First-principles data

Al5Ni2Co5 in C2, monoclinic by r2SCAN meta-GGA -> density of states within about 0.4 eV of the Fermi energy 0.731 states/eV per atom, spin polarisation of the electronic states near the Fermi level -55.21 %, maximum site-projected spin moment 1.796 μ_B
Al2CuSe4 in I-42m, tetragonal, As_Se defect, 1 out of 20 by HSE06 hybrid DFT (remark: doubtful: this method may have relaxed the cell to another structure than the given one) -> density of states within about 0.4 eV of the Fermi energy 0.324 states/eV per atom
Pt3W in P63/mmc, hexagonal, Nb_W defect, 1 out of 6 by r²SCAN+SOC -> density of states within about 0.4 eV of the Fermi energy 0.540 states/eV per atom
GaPt8 in I4/mmm, tetragonal by r²SCAN+SOC -> density of states within about 0.4 eV of the Fermi energy 0.896 states/eV per atom
WMo4Al2 in R3m, rhombohedral by DFT (PBEsol) -> density of states within about 0.4 eV of the Fermi energy 0.822 states/eV per atom, Al2W5–Al2Mo5 mixing energy (R-3m endmembers as reference) -19.20 meV/atom
HfSc3Mg2 in P4/mmm, tetragonal, Sc_i^× defect, calculated in a cell of 24 atoms by r²SCAN-L -> density of states within about 0.4 eV of the Fermi energy 1.108 states/eV per atom
YCaSe2 in R-3m, rhombohedral by AM05 -> density of states within about 0.4 eV of the Fermi energy 0.375 states/eV per atom
TaW3Mo8 in Immm by r2SCAN meta-GGA -> density of states within about 0.4 eV of the Fermi energy 0.494 states/eV per atom
In3Au4Sb3 in P3m1, trigonal, Cd_Au defect (site 3 of 4), x_Cd = 25% by r2SCAN meta-GGA -> density of states within about 0.4 eV of the Fermi energy 0.400 states/eV per atom
Pt2Co4MoTa in Amm2, orthorhombic, Pd_Co defect (site 2 of 2), 1 out of 16 by DFT (PBEsol) -> density of states within about 0.4 eV of the Fermi energy 0.870 states/eV per atom, spin polarisation of the electronic states near the Fermi level -7.55 %, net spin magnetisation per cell 4.189 μ_B, maximum site-projected spin moment 0.432 μ_B
Ca5SbP2 in Fmmm, orthorhombic by r2SCAN meta-GGA -> density of states within about 0.4 eV of the Fermi energy 0.272 states/eV per atom
Mo2Ta in I4/mmm, tetragonal, Ta_Mo^× defect, calculated in a cell of 27 atoms by r2SCAN meta-GGA -> density of states within about 0.4 eV of the Fermi energy 0.485 states/eV per atom
ScSi in Pnma, orthorhombic by LAK -> density of states within about 0.4 eV of the Fermi energy 0.444 states/eV per atom
Cu3PS4 in P-43m by AM05 -> density of states within about 0.4 eV of the Fermi energy 0.182 states/eV per atom
Cu2CaAsP in P3m1, trigonal by r2SCAN meta-GGA -> density of states within about 0.4 eV of the Fermi energy 0.582 states/eV per atom
Sn2Pd4La in P42/mnm, tetragonal by r2SCAN meta-GGA -> density of states within about 0.4 eV of the Fermi energy 0.553 states/eV per atom
Ga4Pt4Ca3 in I-42m, tetragonal, Al_Ga defect, 1 out of 12 by r2SCAN meta-GGA -> density of states within about 0.4 eV of the Fermi energy 0.305 states/eV per atom
δ-Ni2Al3, Pt_Al defect (6-fold site), 1 out of 18 by DFT (PBEsol) -> density of states within about 0.4 eV of the Fermi energy 0.381 states/eV per atom
Mo2V2S7Se in P3m1, neutral S vacancy (site 6 of 7), 36-atom cell by r²SCAN+rVV10 -> density of states within about 0.4 eV of the Fermi energy 0.194 states/eV per atom, spin polarisation of the electronic states near the Fermi level -46.61 %, net spin magnetisation per cell 5.761 μ_B, maximum site-projected spin moment 0.949 μ_B
Al3CuNi in R3m, rhombohedral, Cu_Ni^× defect, calculated in a cell of 35 atoms by r²SCAN+rVV10 -> density of states within about 0.4 eV of the Fermi energy 0.331 states/eV per atom
CuPd5Mn2 in I4/mmm, tetragonal by HSE06 hybrid DFT -> density of states within about 0.4 eV of the Fermi energy 0.387 states/eV per atom, spin polarisation of the electronic states near the Fermi level -19.48 %, maximum site-projected spin moment 4.476 μ_B
Ag2AuS2 in I4/mmm, tetragonal, N_S defect, 1 out of 10 by DFT-LDA -> density of states within about 0.4 eV of the Fermi energy 0.261 states/eV per atom
Sn4AgPd in P4/mmm, tetragonal, Pb_Sn defect, 1 out of 16 by r2SCAN meta-GGA (remark: doubtful) -> density of states within about 0.4 eV of the Fermi energy 0.445 states/eV per atom
Fe3Ge in Pm-3m, cubic, Zn_Ge defect, x_Zn = 25% by HSE06 hybrid DFT -> density of states within about 0.4 eV of the Fermi energy 0.389 states/eV per atom, spin polarisation of the electronic states near the Fermi level -32.67 %, net spin magnetisation per cell 32.54 μ_B, maximum site-projected spin moment 2.912 μ_B